Calculated properties

When In on the Mg site (InMg) in intermetallic MgGa (Cmcm, #63) (1 of 12 replaced) is calculated with DFT (PBEsol), the substitutional energy is 0.37 eV.